Calculated properties

Hf3Pt (space group Pm-3n) | r²SCAN | computed energy gap 0.00 eV